Simulation summary

formula	space group	case	method	remark	result
amorphous In-Ga-Zn oxide (In:Ga:Zn = 1:2:1)	-	O atom (bonded to 1 Ga and 2 Zn; to 1 In, 1 Ga and 2 Zn without the defect; 2.63 Å from the defect) at interstitial H (charge +1; as a hydroxyl; nearest metals Ga at 2.5 Å, In at 2.7 Å, Zn at 2.7 Å, In at 2.9 Å and Ga at 2.9 Å)	LAK on r²SCAN geometries	such values missed their lab check; a learned potential made the glass; the sign means little, as η is near 1	¹⁷O quadrupole coupling constant (C_Q) -2.29 MHz
structurally distorted (100)-oriented cubic TaN with a bare surface	-	surface Ta atom (bonded to 5 N, and to Cl of the adsorbate; 0.6 Å below the adsorbate-free surface's top heavy atom; one of 3 alike) beside reacted SiHCl3 (split into Cl2HSi (on Ta) and Cl (on Ta)), at a coverage of 0.65/nm²	r²SCAN on r²SCAN+rVV10 geometries	the thin slab distorts; the surface is metastable, as it has a lower form; other products may be lower	Ta Bader charge (ground state) 1.90 e; Bader charge on Ta in the core-hole state, including the charge of the hole 1.40 e; difference between the highest and lowest initial-state Ta 4f7/2 shifts of like atoms 0.08 eV
N2O on the Si(100)-(2×1):F surface, one F on every dimer atom	-	molecular adsorbate, areal density 0.85 nm⁻²	rev-vdW-DF2//r²SCAN+rVV10	not checked against measurements; at best metastable, as a reacted form is lower in r2SCAN+rVV10	E_ads (negative for stable adsorption) -0.30 eV
reaction Mo((CH3)3CN)* → Mo(CH3C(CH2)(CH3)N)* + H* on Mo(111)	-	-	r²SCAN+rVV10//rev-vdW-DF2	this method puts whole depositions too far uphill	energy of reaction with all species adsorbed separately -0.18 eV
3C-SiC	#216	Na_Si center, charge state 0, 3 unpaired spins, defect concentration 1e20 cm⁻³	r²SCAN + T-matrix and Boltzmann transport	this method missed its lab check; leaves out scattering by the defect's spin or reorientation; may not be converged in the phonon mesh; the change in the bonds probably reaches beyond the atoms calculated	lattice thermal conductivity κ_L at 300 K in the mass-only approximation for defect scattering 490 W/m-K; lattice thermal conductivity at 300 K with defect scattering from force-constant changes only 220 W/m-K
vacancy on the O sublattice at the 180° ferroelectric domain wall on (010) in polar orthorhombic (Pca2₁) Hf0.5Zr0.5O2	-	tetragonal pattern maintained, in-register polar layers, cation planes alternating along the c axis, defect charge +1, position (0.25, 0.75, 0.25) in nonpolar parent coordinates, O site with CN = 3, DW area per defect 53 Å²	r²SCAN on r²SCAN+rVV10 geometries	not checked against measurements; the wall slides freely from some places; the wall is held partway through a step, so it depends on the defects' spacing; uncorrected for its images' field, which can attract the wall	defect-to-DW binding energy (positive means attraction) 0.119 eV
fluorinated β-Ga2O3(010), θ(F) = 11.6 nm⁻²	-	reaction Ga* + 3 F* + pyridine(g) → Ga vacancy + GaF3(py)(g) (py = pyridine) at a top Ga atom (originally bonded to 3 F and 2 O), 1.37 nm^2 surface supercell	HSE06-D3(BJ)//r²SCAN+rVV10	not checked against measurements; the surface is metastable, as it has a lower form	energy of the overall reaction per atom removed 2.58 eV
gas-phase reaction AsH2(NiPr2) → AsH3 + iPrN=CMe2	-	-	PBE0-D3(BJ)	not checked against measurements	reaction enthalpy ΔH_r at T = 298 K 33.0 kJ/mol; ΔS of reaction at T = 298 K and p = 1 bar 173 J/(mol K)
YPdSn	#62	DFT-r2SCAN optimised structure, b_0 < a_0 < c_0	LAK	-	⟨v_F⟩ 5.72 ×10⁵ m/s
amorphous phase of In-Ga-Zn-O with 2:1:1 cation stoichiometry	-	O atom (bonded to 3 In and 1 Zn; 3.94 Å from the defect) at an O vacancy (charge 0; the missing O was bonded to 2 In, 1 Ga and 1 Zn; nearest metals Ga at 1.7 Å, In at 2.0 Å, In at 2.2 Å, Zn at 2.2 Å and Zn at 3.1 Å)	LAK on r²SCAN geometries	such values missed their lab check; a learned potential made the glass; it may ionize in a larger cell	¹⁷O quadrupole coupling constant (C_Q) -1.43 MHz
dimerized Si0.5Ge0.5(100) (2×1) with one Cl adsorbed on every dimer atom	-	recoil ejection of Cl from the surface, kick 50° from the outward normal at a random open azimuth to the Cl atom, which has 1 Cl-Ge bond to the surface and is outermost, 1.22 nm² cell at 0 K	RPBE on r²SCAN geometries	not checked against measurements	E_removal (neutral Cl to infinite separation, unrelaxed) 3.27 eV
gas-phase formation of SiH3I and SiH2IN(CH3)2 from SiH3N(CH3)2 and SiH2I2 via ligand exchange	-	-	transition-state theory with Eckart tunneling on ωB97M-V//ωB97X-D3(BJ)	not checked against measurements	log₁₀ of the second-order rate constant (cm³ molecule⁻¹ s⁻¹) in the infinite-pressure limit at 100 °C -23.0; log₁₀ of the second-order rate constant (cm³ molecule⁻¹ s⁻¹) in the infinite-pressure limit at 200 °C -21.5; log₁₀ of the second-order rate constant (cm³ molecule⁻¹ s⁻¹) in the infinite-pressure limit at 300 °C -20.5; log₁₀ of the second-order rate constant (cm³ molecule⁻¹ s⁻¹) in the infinite-pressure limit at 400 °C -19.8
a free-standing (001) film of 6 cation layers cut from polar orthorhombic (Pca21) ZrO2	-	polar axis c, with 2 H2O taken up on each face and 1 × (H⁺ taken off on the positive face and H⁺ added on the negative face) per 27 Å² cell	r²SCAN+rVV10	not checked against measurements	cation layer 1–2 spacing change vs. bulk (layer 1 at the positive polar face) -0.3 %; cation layer 2–3 spacing change vs. bulk (layer 1 at the positive polar face) -0.6 %; cation layer 3–4 spacing change vs. bulk (layer 1 at the positive polar face) -0.3 %; cation layer 4–5 spacing change vs. bulk (layer 1 at the positive polar face) 0.1 %; cation layer 5–6 spacing change vs. bulk (layer 1 at the positive polar face) -0.6 %
AlN (wurtzite), Ca content 8.33% and Si content 8.33% of cation sites	-	(0001) film, +2% biaxial strain, one Al40Ca4Si4N48 SQS, single-domain	r²SCAN+rVV10	this method missed its lab check	d33,eff of a clamped film along the film normal 6.69 pm/V
an isolated pair of neutral N and Al atoms	-	lowest electronic state found, relative to the separate atoms	scalar-relativistic LDA	not checked against measurements	two-body interaction energy at 1.3 Å separation 1.017 eV; two-body interaction energy at 1.4 Å separation -1.303 eV; two-body interaction energy at 1.5 Å separation -2.491 eV
bare tungsten(110)	-	reaction Hf(NEtMe)4 → C12H31HfN4* + H* (by C-H scission; Hf(NEtMe)4 = tetrakis(ethylmethylamido)hafnium), simulation cell cross-section 1.13 nm²	r²SCAN+rVV10	crowded by its periodic images	atoms-in-molecules (AIM) charge of the reacting W atom at the transition state 0.18 e; atoms-in-molecules (AIM) charge of the reacting C atom at the transition state 0.15 e; atoms-in-molecules (AIM) charge of the reacting H atom at the transition state -0.15 e
gas-phase reaction Ga(iPr)3 + NH3 → Ga(iPr)2(NH2) + C3H8	-	-	r²SCAN-D4//PBE0-D3(BJ)	not checked against measurements	reaction enthalpy ΔH_r at T = 298 K -78.9 kJ/mol
zb-Al0.67Sc0.33N:Hf with Hf on 6.25% of cation sites and compensating cation vacancies on 2.08%	-	relaxed lattice parameters and positions (zero stress), one Al28Sc16Hf3N48 SQS, no configurational averaging	LDA	the same calculation in HSE06 missed its lab check	calculated E_g (counting any defect levels) 1.73 eV
reaction dmap* + CH3OH* → Hdmap* + CH3O* on Ni(111)	-	Hdmap: 1-dimethylamino-2-propanol, dmap: 1-dimethylamino-2-propoxide	optB88-vdW//rev-vdW-DF2	not checked against measurements	energy of reaction with all species adsorbed separately 0.25 eV
otherwise clean GaN(11-20)	-	reaction H2(g) + C2H5* → H* + C2H6(g) (exchange with a surface group; the molecule's H atom bonds to the surface group's C atom, and the rest of the molecule stays on the surface) at a surface Ga atom, a neighbouring N bears H, 1.14 nm² cell	HSE06-D3(BJ)//r²SCAN+rVV10	not checked against measurements	E_a from the adsorbed state 1.63 eV; transition-state energy relative to the separated reactants 1.46 eV; ΔE‡_rev (adsorbed products) 1.92 eV; overall energy barrier including desorption (largest rise from any state to a later one) 1.63 eV
amorphous In-Zn oxide (In:Zn = 1:2)	-	48 Zn atoms, defect-free, quenched sample 1	r²SCAN with semicore states	such values missed their lab check; a learned potential made the glass	avg. ⁶⁷Zn QCC magnitude (C_Q, all sites) 20.8 MHz; mean zinc-67 quadrupolar coupling magnitude C_Q for the 39 atoms with 4 oxygen nearest neighbours 20.6 MHz; mean zinc-67 quadrupolar coupling magnitude C_Q for the 8 atoms with 5 oxygen nearest neighbours 17.1 MHz
amorphous SiO2 (OH/Si = 1/6, modeled as Si36O75H6)	-	reaction Si-OH + H2 → Si-H + H2O of one molecule with one Si-OH bond, for the bond that gave the lowest TS in the search	r²SCAN+rVV10	barely checked against measurements; the glass is a bond-switching model; probably about 0.2 eV too low, to judge by coupled cluster on molecules	energy barrier relative to the most stable pre-reaction complex at the bond 2.15 eV
one K interstitial in carbon-doped oxide (SiCOH) with a methyl-to-Si ratio of 1/3	-	charge state +1, averaged over cells	RPA on r²SCAN's orbitals	not checked against measurements; the glass is a bond-switching model; from 1 of 3 cells	correction to the r2SCAN migration barrier, 10 Å from the minimum-energy site 0.01 eV
gas-phase reaction BiH2(iPr) → BiH2 + iPr	-	-	a collision-limit estimate on PBE0-D3(BJ)	not checked against measurements	log10 of an upper bound on the high-pressure rate constant in s⁻¹ at 200 °C -0.1; log10 of an upper bound on the high-pressure rate constant in s⁻¹ at 300 °C 3.2; log10 of an upper bound on the high-pressure rate constant in s⁻¹ at 400 °C 5.4
5-atom Ag cluster on Ru(0001), with a full layer of H in fcc hollows	-	adsorbed without reacting with the surface	r²SCAN+rVV10	this method missed its lab check	energy of the heaped or upright form less the flat-lying form -0.12 eV
gaseous LaCl	-	name: lanthanum monochloride	PBE0-D3(BJ)//ωB97X-D3(BJ)	a ground state's spin is unsure	ΔE(singlet → triplet) excluding zero-point energy 0.00 eV
the reaction SiCl3F* → SiCl3* + F* on NbSi2(10-12)	-	-	non-spin-polarized r²SCAN+rVV10//rev-vdW-DF2 in VASP	the same calculation in rev-vdW-DF2 missed its lab check; these minima needn't be the lowest	intrinsic forward barrier from the minimum immediately before the transition state 0.592 eV; transition-state energy relative to the local minimum just after it on the reaction path 0.417 eV
diamond-cubic Ge	Fd-3m	S on Ge's site, charge +1, 1 unpaired electron, no free-carrier scattering, 1e20 defects/cm³, 300 K, relaxation-time approximation	r²SCAN + T-matrix and Boltzmann transport	this method missed its lab check on dopants that give free carriers; leaves out scattering by the defect's spin or reorientation; sensitive to a small gap between the defect's levels	phonon frequency at 50% cumulative lattice thermal conductivity 1.1 THz; mean free path below which phonons carry 50% of the heat 410 nm
PtAl2	#225	Cl_i center, at 1 bar Cl2, assuming no compound formation	PBEsol on rescaled r²SCAN geometries	not checked against measurements; a lower, broken-up form of the interstitial isn't counted	log₁₀ c_eq (dissolved Cl atoms per host atom, T = 100 °C) -31.1; log₁₀ c_eq (dissolved Cl atoms per host atom, T = 400 °C) -18.4; log₁₀ c_eq (dissolved Cl atoms per host atom, T = 800 °C) -12.4
PdSi	#62	Pd excess of 0.2 at.%	r²SCAN + transition-state theory with r²SCAN vibrations	this method missed its lab check on diffusion in compounds; a lower path may exist	Arrhenius activation energy of the a-axis mass-transport diffusion coefficient of complete formula units (not a tracer coefficient) at 300 °C 1.34 eV; lg(D_∥a/(cm²/s)) for net, non-tracer transport of complete formula units, T = 100 °C -24.2; lg(D_∥a/(cm²/s)) for net, non-tracer transport of complete formula units, T = 300 °C -17.9; lg(D_∥a/(cm²/s)) for net, non-tracer transport of complete formula units, T = 400 °C -16.2; D_0 for net transport of whole formula units (not tracer), ∥ a 7e-07 cm²/s; activation volume for net-transport (non-tracer) diffusion of whole formula units along the a axis -0.61 atomic volumes
InGaZnO4 (amorphous, low density, 4.75 g/cm³)	-	In atom (bonded to 5 O; 2.77 Å from the defect) at interstitial H (charge -1; as a hydroxyl; nearest metals Zn at 2.6 Å, In at 2.8 Å, In at 2.8 Å, Zn at 2.9 Å and Zn at 3.1 Å)	LAK on r²SCAN geometries	such values missed their lab check, which had only other elements; a learned potential made the glass; it may ionize in a larger cell; metals trap two of the electrons, and in HSE06 such forms are almost never as stable as charge +1	¹¹⁵In nuclear quadrupole coupling constant (C_Q) 187 MHz
gas-phase dissociation C6F12O⁺ → CF3CFC(O)CF2CF3⁺ (rearranged) + CF3	-	parent molecule: perfluoro(2-methyl-3-pentanone)	ωB97M-V//ωB97X-D3(BJ)	not checked against measurements	fragmentation energy at 0 K 2.03 eV